First-principles data

* C15H18Cl2O3 (No. 2): r²SCAN+rVV10 shifted to the HSE06 gap refractive index at 589 nm (at 55° from b) 1.58, refractive index at 589 nm (at 38° from a) 1.75, refractive index at 589 nm (at 32° from c) 1.78